First-principles data

[vdW-DF-cx] Mo3Cu2Al (#123): mean density of states in a window of roughly ±0.2 eV centred on E_F = 0.575 states/eV per atom
[r²SCAN+SOC] HfNbSi2As2 (#99): mean density of states in a window of roughly ±0.2 eV centred on E_F = 0.251 states/eV per atom
[DFT (PBEsol)] CaRhAlSi2 (I-4m2): mean density of states in a window of roughly ±0.2 eV centred on E_F = 0.304 states/eV per atom, G_VRH = 64.88 GPa, Young's modulus (Voigt–Reuss–Hill average) = 163.7 GPa, C11 = 176.5 GPa, C12 = 66.38 GPa, C13 = 81.41 GPa
[DFT (PBEsol)] MgSc2B6 (P6/mmm): mean density of states in a window of roughly ±0.2 eV centred on E_F = 0.239 states/eV per atom, G_VRH = 179.6 GPa, Young's modulus (Voigt–Reuss–Hill average) = 406.4 GPa, C11 = 487.4 GPa, C12 = 60.76 GPa, C13 = 51.35 GPa
[PBEsol+SOC] CmPt2 (#227): mean density of states in a window of roughly ±0.2 eV centred on E_F = 0.479 states/eV per atom, largest on-site spin moment = 6.399 μ_B, maximum absolute site-resolved orbital moment m_orb = 0.132 μ_B
[TM] BaTiAs2 (#194), +3.6% biaxial strain in the (0001) plane (remark: doubtful): mean density of states in a window of roughly ±0.2 eV centred on E_F = 0.310 states/eV per atom
[DFT (PBEsol)] Mg6GaSn (#38): mean density of states in a window of roughly ±0.2 eV centred on E_F = 0.348 states/eV per atom
[HSE06 hybrid DFT] CaScAg2Pb2 (#164), on the lattice of CaScCu2Pb2: mean density of states in a window of roughly ±0.2 eV centred on E_F = 0.374 states/eV per atom